Relaxed structures from a DFT study of these cases:
- bulk polar (Pca21) Hf0.5Zr0.5O2; ordered alloy, stress-free
- bulk hcp Ru; stress-free
- a shorted capacitor of polar (Pca21) Hf0.5Zr0.5O2 (111) between Ru(0001) electrodes; 6 cation planes thick, ordered alloy, hcp Ru strained to fit the film, single domain

They can include metastable forms, forms that only their symmetry keeps from distorting, and reference structures, such as a clean host or a free molecule. Many lattices were held, and may come from another functional. Learned potentials proposed many of the starting structures, and made any amorphous part.

A periodic stack of film and electrode (4 Ga, 10 Hf, 46 O, 42 Ru and 10 Zr atoms), relaxed in r2SCAN+rVV10 with its third lattice vector free:
112
Lattice="-3.4862 6.227 0 -7.2698 0 0 3.0981 0.7426 30.1835" pbc="T T T"
Hf -8.942 3.23 0.16
O -3.5 2 0.471
O -6.93 2.951 0.95
O -9.033 5.384 0.916
O -0.645 0.408 1.693
O -4.575 3.778 1.899
O -6.803 6.226 2.057
O -1.853 3.206 2.255
O -5.467 1.181 2.739
Hf -3.548 2.048 2.756
Zr -7.28 2.099 2.895
Zr -8.667 5.284 3.001
Hf -5.16 5.352 3.087
O -6.923 4.114 3.486
O -1.763 1.208 3.797
O -3.219 5.123 3.865
O -4.111 2.556 4.615
O -8.054 5.868 4.931
O -6.826 2.118 5.047
O -5.341 5.332 5.21
O -1.69 3.309 5.642
Hf -7.01 4.148 5.729
Zr -1.4 1.174 5.924
Zr -3.504 4.22 5.852
Hf -5.164 1.258 6.033
O -3.143 6.233 6.432
O -3.215 1.044 6.811
O -5.234 3.329 6.753
O -7.595 4.664 7.576
O -0.789 1.76 7.869
O -3.039 4.238 7.996
O -5.347 1.227 8.151
O -5.171 5.432 8.561
Hf -3.242 6.276 8.684
Zr -6.984 6.337 8.773
Zr -4.89 3.295 8.893
Hf -1.376 3.373 8.976
O -3.141 2.123 9.378
O -8.728 5.453 9.686
O -6.706 3.187 9.765
O -0.326 0.554 10.554
O -4.27 3.903 10.822
O -6.495 6.316 10.897
O -1.573 3.326 11.093
O -5.156 1.374 11.416
Hf -3.209 2.116 11.583
Zr -6.988 2.224 11.749
Zr -8.396 5.45 11.773
Hf -4.887 5.457 11.973
O -6.744 4.254 12.385
O -1.492 1.33 12.709
O -2.878 5.358 12.758
O -3.732 2.803 13.418
O -7.625 6.329 13.57
O -6.507 1.968 13.809
O -5.021 5.148 14.024
Ga -3.232 4.351 14.37
Ga -6.863 4.791 14.407
Ga -4.773 1.632 14.486
Ga -1.014 1.706 14.539
O -1.278 3.687 14.602
O -2.133 6.249 15.714
Ru -1.795 0.758 16.793
Ru 0.867 1.674 16.784
Ru -3.793 2.528 16.791
Ru -1.176 3.392 16.806
Ru -5.835 4.286 16.823
Ru -3.307 5.098 16.83
Ru -7.725 6.032 16.795
Ru -0.694 1.894 18.84
Ru -7.381 4.581 18.85
Ru -3.325 1.019 18.872
Ru -5.342 2.791 18.854
Ru -2.728 3.705 18.889
Ru -4.779 5.459 18.89
Ru -2.152 6.368 18.918
Ru -1.763 0.74 20.98
Ru 0.847 1.63 20.967
Ru -3.792 2.516 20.982
Ru -1.173 3.395 20.986
Ru -5.838 4.289 20.959
Ru -3.211 5.182 20.978
Ru -7.861 6.063 20.965
Ru -3.325 1.005 23.102
Ru -0.681 1.907 23.096
Ru -5.36 2.799 23.104
Ru -2.734 3.689 23.096
Ru -0.11 4.591 23.117
Ru -4.776 5.451 23.111
Ru -2.138 6.364 23.14
Ru -1.747 0.732 25.19
Ru 0.851 1.608 25.245
Ru -3.808 2.511 25.191
Ru -1.179 3.401 25.196
Ru -5.857 4.268 25.247
Ru -3.191 5.167 25.22
Ru -0.603 6.071 25.271
Ru -3.215 1.1 27.227
Ru -0.692 1.886 27.21
Ru -2.711 3.68 27.188
Ru -4.746 5.433 27.194
Ru -5.341 2.733 27.255
Ru -0.162 4.573 27.303
Ru -2.222 6.317 27.356
O -4.714 5.201 29.155
O -2.526 1.807 29.34
O 2.037 2.371 29.295
O -0.18 4.931 29.405
O -2.357 6.086 29.694
Hf -0.426 6.935 30.041
Zr -2.083 3.93 30.101
Zr -4.239 6.944 30.14

A periodic stack of film and electrode (4 Ga, 10 Hf, 46 O, 42 Ru and 10 Zr atoms), relaxed in r2SCAN+rVV10 with its third lattice vector free:
112
Lattice="-3.4862 6.227 0 -7.2698 0 0 3.2261 0.7646 30.5226" pbc="T T T"
Ga -8.661 3.329 0.039
Ga -5.281 3.204 0.349
Ga -3.328 5.863 0.292
O -4.025 1.864 0.517
O -8.864 5.255 0.685
O -7.011 2.818 0.868
O -0.667 0.289 1.735
O -1.944 3.116 2.029
O -6.818 6.161 2.014
O -4.73 3.661 2.119
Hf -3.591 1.966 2.658
O -5.556 1.04 2.757
Zr -7.345 2.034 2.822
Zr -8.721 5.204 2.913
Hf -5.255 5.317 3.095
O -7.057 4.044 3.469
O -1.792 1.194 3.772
O -3.247 4.993 3.851
O -4.129 2.418 4.605
O -8.134 5.752 4.915
O -6.879 2.054 5.029
O -5.413 5.268 5.183
O -1.741 3.214 5.693
Hf -7.08 4.066 5.692
Zr -3.551 4.126 5.772
Zr -1.453 1.101 5.89
Hf -5.205 1.173 5.959
O -3.218 6.152 6.41
O -5.276 3.263 6.715
O -3.267 0.925 6.804
O -7.628 4.554 7.584
O -0.861 1.662 7.874
O -3.091 4.158 7.977
O -5.403 1.144 8.109
O -5.231 5.343 8.579
Hf -3.284 6.183 8.624
Zr -7.042 6.256 8.74
Zr -4.943 3.218 8.817
Hf -1.429 3.295 8.935
O -3.215 2.044 9.368
O -8.773 5.381 9.687
O -6.747 3.053 9.764
O -0.381 0.457 10.522
O -4.318 3.821 10.773
O -6.572 6.248 10.924
O -1.606 3.271 11.08
O -5.227 1.219 11.537
Hf -3.288 2.078 11.551
Zr -7.051 2.127 11.674
Zr -8.409 5.321 11.788
Hf -4.892 5.398 11.909
O -6.647 4.148 12.357
O -1.543 1.273 12.639
O -2.947 5.253 12.739
O -3.957 2.72 13.337
O -7.711 5.946 13.738
O -6.63 2.115 13.84
O -5.068 5.428 14.108
O -1.398 3.448 14.407
Hf -6.765 4.189 14.517
Zr -1.108 1.226 14.723
Hf -4.925 1.297 14.75
Zr -3.277 4.203 14.663
O -2.789 6.288 15.329
O -3.005 1.587 15.431
O -5.084 3.316 15.472
Ru -2.191 6.555 17.393
Ru -3.177 1.293 17.456
Ru -0.644 2.232 17.509
Ru -5.295 3.133 17.496
Ru -2.617 3.975 17.547
Ru -7.354 4.838 17.48
Ru -4.712 5.735 17.524
Ru -0.155 0.703 19.524
Ru -4.817 1.568 19.479
Ru 0.417 3.379 19.545
Ru -4.212 4.249 19.55
Ru -1.6 5.148 19.55
Ru -6.268 6.019 19.527
Ru -2.187 2.456 19.553
Ru -3.271 1.286 21.627
Ru -0.636 2.185 21.635
Ru -5.289 3.063 21.632
Ru -2.671 3.957 21.636
Ru -7.324 4.856 21.644
Ru -4.715 5.739 21.637
Ru -2.082 6.641 21.626
Ru -0.149 0.689 23.762
Ru -4.83 1.577 23.765
Ru -2.181 2.473 23.774
Ru 0.423 3.356 23.772
Ru -4.224 4.248 23.77
Ru -1.614 5.131 23.769
Ru -6.26 6.013 23.776
Ru -3.262 1.288 25.827
Ru -0.629 2.194 25.899
Ru -5.317 3.086 25.897
Ru -2.67 3.97 25.881
Ru -0.066 4.831 25.911
Ru -4.695 5.733 25.89
Ru -2.099 6.618 25.882
Ru 2.397 1.574 27.884
Ru -2.192 2.342 27.89
Ru -6.265 6.047 27.872
Ru -0.147 0.734 27.961
Ru 0.493 3.324 27.976
Ru -4.395 4.287 27.981
Ru -1.528 5.226 27.996
O -2.707 3.91 28.97
O -3.404 1.32 29.311
O -1.218 5.424 30.056
Ga -0.606 0.884 30.444
